{"compound": "Te in 3 µm thick Si doped to 1.2 × 10¹⁵ cm⁻³", "method": "drift-diffusion with capture rates from HSE06-corrected PBE levels and PBE couplings", "log10 of the dark current density [A/cm²]": -18.8}